the aqueous cleavage of the Si-N bond of Si(NH2)3-NHSiH3 (a cluster model of silicon nitride) by H2PO4⁻ (3 further explicit waters, etchant at 1 mol/L, associative path) was studied in ωB97M-V/SMD//B3LYP-D4 (remark: this method missed its lab check), where its electronic energy of the product complex relative to the isolated reactants equals -84.9 kJ/mol.

ReF6 on the hydroxylated (0001) face of alpha-phase Al2O3 bearing 15.3 bridging OH nm⁻² (molecular adsorbate, areal density 0.73 nm⁻²) was studied in ωB97M-V//r2SCAN+rVV10 (remark: not checked against measurements; a bond of the surface opens), where its binding energy to the surface (negative if bound) equals -1.21 eV.

Within ωB97M-V/C-PCM//B3LYP-D4 with no outer waters, the aqueous equilibrium [Fe(H2O)6]³⁺ + C2H3N ⇌ [Fe(C2H3N)(H2O)5]³⁺ + H2O (ligand, in any protonation state: acetonitrile) (remark: the same calculation in ωB97M-V/SMD missed its lab check) is found to have a common logarithm of the equilibrium binding constant at 25 °C of -0.9.

Within ωB97M-V//ωB97X-D3(BJ), gaseous GeMe3(SMe) (name: (methanethiolato)trimethylgermane) is found to have an E(cation//cation) − E(cation//neutral) of -0.27 eV.

Within r2SCAN+rVV10, Sr in place of Hf at the 180° domain wall on (010) in polar orthorhombic (Pca21) Hf0.5Zr0.5O2 (with the tetragonal pattern reversed and the polar layers in register, which is locally Pbca, cations ordered in planes that alternate along c, charge -2, defect at (0, 0, 0) of the non-polar parent's cell, one defect per 53 Å² of wall) is found to have a shortest Sr bond length at the most stable site at the domain wall of 2.28 Å, a Bader atomic charge of Sr in the minimum-energy configuration at the domain wall of 1.58 e, a shortest strontium bond in the energetically preferred domain of 2.27 Å and a Bader charge on Sr in the energetically favored domain of 1.58 e.

Within rev-vdW-DF2 with spin-orbit coupling, a 3-layer stack of GaS in AbbA CaaC AccA stacking (site order: bottom to top, uppercase = anion) (remark: not checked against measurements) is found to have a layer 2 contribution to the CBM (layers counted from the bottom) of 41 % and a layer 3 contribution to the CBM (layers counted from the bottom) of 30 %.

Within rev-vdW-DF2//r2SCAN+rVV10, isopropanol adsorbed on clean Mo(110) (simulation cell cross-section 1.12 nm²) (remark: this method missed its lab check on desorption) is found to have an energy of molecular adsorption, with negative values meaning bound of -1.03 eV.

Within HSE, a threefold-coordinated Si defect (bonded to three Si) to which F is added, near the interface of Al2O3 on (001)-oriented Si (0.9 Å below the upper Al2O3/Si(001) interface (interface 1), in the Si) (remark: one site in one model; the passivant also bonds to other atoms) is found to have a net spin magnetic moment in charge state 0 of 0.00 Bohr magnetons, a shortest bond length of the F atom, to Si, charge state 0 of 1.665 Å and a net atomic charge on the F atom from IAO population analysis, charge state 0 of -0.46 e.

Within ωB97M-V//ωB97X-D3(BJ), the reactant complex of the gas-phase abstraction Rh(acac)(cod) + H → Rh(CH3C(O)CHC(CH2)O)(cod) + H2 (doublet; acac: acetylacetonate, cod: 1,5-cyclooctadiene) (remark: not checked against measurements) is found to have a ΔH(298 K) relative to separated reactants of -103.2 kJ/mol.

Within HSE06 + Boltzmann transport with a constant mean free path, B2 ZrRu (space group Pm-3m) (r2SCAN structure) (remark: the same calculation in r2SCAN missed its lab check) is found to have an ordinary R_H (295 K, B → 0) of 3.01 ×10⁻¹⁰ m³/C.

Within ωB97M-V//ωB97X-D3(BJ), gaseous Ti(MeCp)F2 (name: difluoro(methylcyclopentadienyl)titanium) (remark: not checked against measurements; a ground state's spin is unsure) is found to have an adiabatic electron affinity EA_ad of 0.58 eV.

Within rev-vdW-DF2, the band of the rock of CH3 bonded to Si (the highest in wavenumber of 3 such; 3 modes per cell) at the reacting site after the step SiMe3Cl → SiMe3* + Cl* on bare Si(100), with buckled dimers (p(2×2)) (1.2 nm² cell) (remark: not checked against measurements; the product may have lower forms) is found to have a surface-normal component of the infrared intensity per cell of 57 km/mol.

An N atom (in C9H17N2Zr; bonded to 2 C and Zr; accepting an H bond from O; one of 2 alike) of the adsorbed product of the step O-H* + ZrCp(NMe2)3 → O-Zr(C5H5)(NMe2)2* + HNMe2 on hydroxylated hexagonal La2O3(0001), with 10.0 OH per nm² (coverage 0.83 per nm²) was studied in PBEsol ΔSCF on r2SCAN+rVV10 geometries (remark: not checked against measurements; one of several forms of this termination; the surface is metastable, as it has a lower form; the product may have lower forms; a little less sure, as it converged slowly), where its N 1s CLS w.r.t. N coordinated to 2 C and 1 Zr in the free CpZr(NMe2)3 molecule equals -1.87 eV.

Within PBE0-D3(BJ)//ωB97X-D3(BJ), the gas-phase dissociative ionization e⁻ + GaH(NEtMe) → Ga(NEtMe) + H⁺ + 2 e⁻ (remark: not checked against measurements) is found to have a reaction threshold energy from thermochemistry at 0 K of 14.93 eV.

the gas-phase reaction [Zr(OH)4]2 → 2 Zr(OH)4 was studied in a collision-limit estimate on ωB97M(2)//PBE0-D3(BJ) (remark: not checked against measurements), where its log10 of the upper limit to the high-pressure-limit rate constant (s⁻¹) at 200 °C equals 6.3, its log10 of the upper limit to the high-pressure-limit rate constant (s⁻¹) at 300 °C equals 9.0 and its log10 of the upper limit to the high-pressure-limit rate constant (s⁻¹) at 400 °C equals 10.9.

the H2O(a) + Cl(a) → HCl(a) + OH(a) step on a β-Mo2N(001) slab with both Mo and N in the terminating layer was studied in RPBE//rev-vdW-DF2 (remark: not checked against measurements), where its ΔE_rxn (species adsorbed separately) equals 1.32 eV.

An In atom (bonded to 6 O; 3.06 Å from the defect) at interstitial H (charge -1; as H on metal; nearest metals Zn at 1.6 Å, In at 1.9 Å, Zn at 2.9 Å, In at 3.1 Å and Ga at 3.2 Å) in amorphous InGaZnO4 (cooled at 270 K/ps) was studied in r²SCAN (remark: such values missed their lab check, which had only other elements; a learned potential made the glass; usually not the lowest form at this charge), where its ¹¹⁵In NQCC (C_Q) equals -141 MHz and its EFG asymmetry parameter η equals 0.75.

Within r2SCAN + a Boltzmann size-effect model, CaNi2Si (space group P63/mmc) ((10-10) top surface, current in that plane and perpendicular to [-12-10], single crystal with fully diffuse surfaces) (remark: not checked against measurements; its bulk resistivity comes from a calculation that missed its lab check) is found to have an electrical resistivity as a 5 nm thin film at 295 K of 92.3 μΩ-cm, an electrical resistivity as a 10 nm thin film at 295 K of 67.0 μΩ-cm and an electrical resistivity as a 20 nm thin film at 295 K of 53.1 μΩ-cm.

The reaction Si-Si + H2O → Si-OH + H-Si of one molecule with one Si-Si bond in amorphous silicon nitride with excess silicon and 13 at.% incorporated H (SiN:H, simulated as Si52N56H16) (at one 2.37 Å bond picked for a low product, with the attacked Si bonded to 3 N and 1 Si, and the leaving Si to 3 N and 1 Si at angles of 98°, 98° and 117° to the bond) was studied in r2SCAN+rVV10 (remark: barely checked against measurements; the glass is a bond-switching model; probably about 0.2 eV too low, to judge by coupled cluster on molecules), where its E_TS (vs. free gas + empty glass) equals 2.26 eV and its reaction barrier measured from the molecule's most stable state beside the bond equals 1.84 eV.

Within r2SCAN+rVV10, Ru ad-cluster of 2 atoms on a freestanding MoS2 sheet one layer thick, lacking one in 16 of its top S atoms (minimum-energy configuration found, non-reacted with the surface) (remark: this method missed its lab check) is found to have an energy per atom relative to the bulk metal of 2.37 eV and a cohesive energy per atom of the adsorbed cluster, including its bonding to the surface, vs. free atoms (positive = bound) of 4.30 eV.

O vacancy with added F near the amorphous HfO2/amorphous InGa3Zn2O8 interface (at a depth of 0.7 Å in amorphous InGa3Zn2O8 from interface 1) was studied in r²SCAN (remark: one site in one model; a nearby site is lower; a lower state of another sort isn't counted; a lower structure may be missing; not checked against measurements), where its energy released on binding a free F atom, with the Fermi level at the valence-band maximum of amorphous InGa3Zn2O8 equals 2.84 eV, its F binding energy with E_F at midgap of a-InGa3Zn2O8 (free-atom reference, positive = bound) equals 3.70 eV and its energy required to remove the F atom to a free atom, with the Fermi level at the CBM of amorphous InGa3Zn2O8 equals 4.55 eV.

Within GGA-PBEsol, LaPdCd2 (space group Cmcm) (r2SCAN structure, axes a < c < b) is found to have an a-axis ρ₀λ figure of merit in the constant-mean-free-path approximation of 14.3 ×10⁻¹⁶ Ω m², a ρλ along the b axis at constant λ of 36.9 ×10⁻¹⁶ Ω m², a c-axis ρ₀λ figure of merit in the constant-mean-free-path approximation of 23.5 ×10⁻¹⁶ Ω m² and a ρ_0λ from the directionally averaged conductivity in the constant-mean-free-path approximation of 21.5 ×10⁻¹⁶ Ω m².

the gas-phase dissociative ionization e⁻ + pyrrolidine → NC4H8 + H⁺ + 2 e⁻ was studied in CCSD(T)//ωB97X-D3(BJ), where its reaction threshold energy from thermochemistry at 0 K equals 17.47 eV.

Within transition-state theory on HSE06-D3(BJ)//r2SCAN+rVV10, the reaction Hf(NEtMe)4 → HfC12H32N4* (in which the surface's N-Si bond parts; Hf(NEtMe)4 = tetrakis(ethylmethylamido)hafnium) on amorphous Si3N4 film surface with NH2 and NH site densities of 4.3 and 4.3 nm⁻², respectively (surface cell area 2.33 nm², p = 10 Pa) (remark: r2SCAN+rVV10 missed its lab check on sticking probabilities; its edge-sharing tetrahedra may be unusually reactive; one patch of a glass that a learned potential made; other bonds change too; the slab has a lower form; with estimated vibrations) is found to have a log10 of the first-order rate constant for reaction of the adsorbed species, in s⁻¹, at 250 °C of -1.3.

the reaction WF2(NH2)(g) + e⁻ → WF(NH2)(g) + F⁻(g) was studied in PBE0-D3(BJ)//ωB97X-D3(BJ) (remark: not checked against measurements; a ground state's spin is unsure), where its reaction threshold energy from thermochemistry at 0 K equals 2.54 eV.

an added Mn atom in a-SiO2 (ensemble mean over amorphous models, lowest-energy site in each) was studied in DD-PBE0 on r2SCAN geometries (remark: not checked against measurements; a learned potential made the glass), where its (2+/3+) triple donor level above the valence band equals 0.29 eV, its (1+/2+) double donor level above the valence band equals 5.90 eV and its (0/1+) donor level above the valence band equals 6.62 eV.

perovskite BaSnO3 ((001) film at -3% biaxial strain, space group I4/mcm) was studied in r2SCAN+rVV10 (remark: not checked against measurements), where its strain energy referenced to the fully relaxed, stress-free cell equals 141.2 meV per formula unit and its mean biaxial stress (negative if compressive) equals -10.8 GPa.

An O atom (bonded to 4 In; 3.93 Å from the defect) at an O vacancy holding two H (charge +2; as one H on metal and a hydroxyl; the missing O was bonded to 4 In; nearest metals In at 2.1 Å, In at 2.5 Å, In at 2.8 Å, In at 2.9 Å and In at 3.5 Å) in amorphous In2O3 was studied in r²SCAN (remark: not checked against measurements; a learned potential made the glass; without the cell's charged background, about 0.2 eV higher per unit of positive charge; with the core hole its sign may differ), where its O 1s binding energy shift without final-state effects, relative to the O average in the defect-free film equals 0.08 eV and its O 1s binding energy shift in the initial-state approximation, relative to the same atom without the defect equals -0.02 eV.

Within r2SCAN+rVV10, antipolar orthorhombic Pbca Hf0.5Zr0.5O2 with a silicon cation fraction of 6.25% (in-plane cell vectors of the polar phase's (001) plane scaled by -1% biaxial strain, own orientation of lowest energy, one special quasi-random Hf15Zr15Si2O64 cell) (remark: not checked against measurements) is found to have a minimum pseudocubic lattice parameter of 4.973 Å, a b_pc (a_pc ≤ b_pc ≤ c_pc) of 5.056 Å and a pseudocubic long-axis length of 5.241 Å.

monolayer WSe2 sandwiched between two MoSe2 monolayers in the AbA BaB AbA configuration (atomic planes listed from the bottom, A/B/C for anions, layers strained to share one in-plane unit cell) was studied in optB86b-vdW (remark: not checked against measurements), where its Δz between the facing atomic planes of layers 1 and 2 (bottom layer = 1) equals 3.180 Å and its Δz between the facing atomic planes of layers 2 and 3 (bottom layer = 1) equals 3.180 Å.

Reacted HI (split into I (on Ru) and H (on Ru)) on bare RuAl(110) (coverage 1.00 per nm²) was studied in r2SCAN on r2SCAN+rVV10 geometries (remark: other products may be lower), where its work function of the adsorbate-covered surface equals 4.72 eV.

tetragonal (P42/nmc) ZrO2 with Si on 12.5% of the cation sites, with the dopants filling adjacent cation planes in turn, normal to the polar phase's b axis (stress-free, Zr28Si4O64 cell) was studied in r²SCAN (remark: not checked against measurements), where its theoretical E_g (counting any defect levels) equals 4.37 eV.